Computed values

When a neutral Pd vacancy in CaPd2Ga3 [P6/mmm] (36-atom cell, from the pure elements) is calculated with HSE06 (remark: doubtful: it includes the strain energy of another functional's geometry), the formation energy E_f is 1.93 eV.
We ran r2SCAN+D3(BJ) on monoclinic BiSbSSeTe [C2/m] and found that its density is 6.522 g/cc, its mean nearest-neighbour distance is 2.842 Å, its a-axis length is 19.80 Å, its cell length b is 4.123 Å, its c-axis length is 7.147 Å and its β (conventional cell) is 96.38 degrees.
We ran PBEsol on monoclinic Sn₂Ni₃Sb₂(010) surface [Cm] (8.1 Å film) and found that its theoretical band-gap energy is 0.00 eV.
We ran r2SCAN on the (100) surface of Sr2Pd [I4/mcm] (11.1 Å film) and found that its surface energy per unit area is 0.33 J m⁻².
We ran rVV10 on a 2D form of orthorhombic Ga₂S₃ [Cmc2₁] (2 layers) and found that its ionisation energy is 6.68 eV.
When a (0001) film of CoNi3Cu2 (about 12 Å thick, with Ru for the outermost Ni) is calculated with HSE06 (remark: doubtful: the run may have ended in a false, metastable or unconverged electronic or spin state), the electronic density of states near the Fermi level (within about 0.2 eV) is 0.348 states/eV per atom, the spin polarisation of the electronic states near the Fermi level is -35.55 % and the largest on-site spin moment is 2.234 μ_B.
When monoclinic BiSrO₂Cl [P2₁/m] is calculated with r2SCAN, the me* is 0.86 m_e.
When the (10-10) surface of Cs2PbCl6 [P-3m1] (6.3 Å film) is calculated with r2SCAN, the ionisation energy is 6.61 eV.
We ran HSE06 on a neutral B vacancy defect (site 3 of 4) in orthorhombic GaB₄P₄Sb [Imm2] (50-atom cell, from the pure elements) (remark: doubtful: it includes the strain energy of another functional's geometry) and found that its formation energy E_f is 3.64 eV.
When a neutral Cu-on-Ag antisite defect in rhombohedral Cu₆Ag [R3̄] (28-atom cell) is calculated with r2SCAN, the average outward displacement of the defect's nearest neighbors is -0.058 Å and the largest displacement magnitude among host-lattice atoms is 0.064 Å.
When orthorhombic Cd₃S₂Te(010) surface [Fdd2] (19.2 Å film) is calculated with HISS+SOC, the theoretical direct band gap is 2.208 eV.
We ran HSE06 on monoclinic Ru₅CoTiTa [Pm] (remark: doubtful: it includes the strain energy of another functional's geometry) and found that its formation energy per atom is -0.11 eV per atom.
We ran BEEF-vdW on the (100) surface of Fe2IrRh6 [C2/m] (12.4 Å film) and found that its work function φ is 5.11 eV.
We ran PBEsol+DMFT on Pd substituting for Ge in orthorhombic MgGeN2 [Pna21] (1 in 8) and found that its highest long-lived on-site d-electron moment in the paramagnetic (PM) phase is 0.664 μ_B and its maximum short-time (τ = 0) d-shell moment is 1.219 μ_B.
When monoclinic Sc₆Te₂Se [C2/m] is calculated with r2SCAN, the Te–neighbour distance averaged over the 9 closest atoms is 3.054 Å.
When monoclinic Al₂Pd₅ [C2/c] is calculated with EAM (force field), the shear modulus (VRH average) is 38.76 GPa, the polycrystalline Young's modulus (Hill) is 106.5 GPa, the Poisson's ratio (Hill) is 0.374, the speed of sound (longitudinal, polycrystalline) is 4.619 km/s, the transverse wave speed cT in a polycrystalline solid is 2.070 km/s and the Debye temperature (elastic) is 279.6 K.
We ran rev-vdW-DF2 on a neutral La vacancy defect in tetragonal GaZn₇La₂ [P4̄m2] (30-atom cell, from the pure elements) (remark: doubtful: it includes the strain energy of another functional's geometry) and found that its formation energy E_f is 3.69 eV.
We ran PBEsol on orthorhombic CuNiLaCa(110) surface [Amm2] (5.7 Å film) and found that its electronic density of states near the Fermi level (within about 0.2 eV) is 0.810 states/eV per atom.
When Li replacing Cu in hexagonal Cu₃Au [P6₃/mmc] (1 in 18) is calculated with r2SCAN, the a-axis length is 5.280 Å, the c-axis length is 4.317 Å, the average distance from the dopant site to its 12 nearest neighbors is 2.645 Å and the relative change in volume per atom is 0.090 %.
When the (001) surface of Ti4W [P21/m] (13.8 Å film) is calculated with r2SCAN+SOC (remark: doubtful: it includes the strain energy of another functional's geometry), the surface energy per unit area is 2.06 J m⁻².
When Co replacing Pt in orthorhombic PtIr₂ [Cmcm] (1 in 12) is calculated with PET-OMat-S (machine-learned potential), the ΔE_sub is -0.15 eV.
When Ag replacing Hg in orthorhombic SnHgCu₂S₂Te₂ [Fmm2] (1 in 4) is calculated with r2SCAN, the ΔE_sub is 0.01 eV.
When a neutral vanadium vacancy defect (site 2 of 3) in monoclinic SnV₃O₈ [P2] (24-atom cell) is calculated with BLYP, the electronic density of states near the Fermi level (within about 0.4 eV) is 0.171 states/eV per atom, the spin polarisation of the electronic states near the Fermi level is 57.19 %, the total magnetization of the cell is 1 μ_B and the largest on-site spin moment is 0.806 μ_B.
When monoclinic Pd₃Cu₂AuPt₂ [C2/m] is calculated with r2SCAN, the Cu–neighbour distance averaged over the 12 closest atoms is 2.746 Å and the Pd–neighbour distance averaged over the 12 closest atoms is 2.746 Å.